Computed values

DD-PBE0 predicts that CaSnO2S (P4mm) has a theoretical band gap Eg of 1.97 eV.

PBEsol predicts that Cd6Se3Te2S (P31m) has an electron effective mass m* of 0.06 m0.

WC gives Ti2PdAl3 (R-3m) (on the lattice of Zr2PdAl3) a N(E) within ~0.2 eV of EF of 0.815 states/eV per atom, a spin polarization near the Fermi level of -7.75 % and a maximum spin magnetic moment on a single atom of 0.577 μB.

r2SCAN gives Ru5Ga (Cmmm) (remark: without LO-TO splitting) a highest optical phonon frequency at Γ of 243 1/cm.

r2SCAN+D3(BJ) predicts that Hf3SSe2Te3 (P3m1) ((0001) biaxial strain, ε = -3%) has a lowest q = 0 optical phonon frequency ν_opt (minus sign if imaginary) of 17.78 1/cm.

DD-RSH-CAM gives MgCaAsI (R-3m) a theoretical lowest direct bandgap of 4.004 eV.

PET-OMAD-S+D3(BJ) (machine-learned potential) predicts that CoLuH6 (R-3m) has a volume per atom of 6.6 Å³/atom.

HSE06 predicts that Zn2ZrGe (I4/mmm) has a N(E) within ~0.2 eV of EF of 0.346 states/eV per atom and a mean Fermi velocity ⟨vF⟩ of 6.604 10⁵ m/s.

PBEsol gives CaCs2Te2 (Ibam) a volume per atom of 48.2 Å³/atom.

HSE06 gives GaW2P (P4mm) a heat of formation of -0.08 eV per atom.

PET-OMat-S (machine-learned potential) gives MnP-type PdSi (Pnma) (-3.6% biaxial strain in the (100) plane) a strain energy per atom of 25.07 meV atom⁻¹ and an average in-plane stress (tensile positive) of -7.640 GPa.

PBEsol predicts that AlV (P21/m) has a N(E) within ~0.2 eV of EF of 0.714 states/eV per atom, a mean Fermi velocity ⟨vF⟩ of 2.614 10⁵ m/s, a polarization-averaged intraband plasma energy of 3.536 eV and a ⟨ρλ⟩ (orientational average) of 13.09 10⁻¹⁶ Ω m².